First-principles data

When a (11-20) slab of BaNbRhO6 (space group No. 149) (7.9 Å film) is calculated with DFT (r2SCAN), the magnetic moment is 0.07 μB per atom.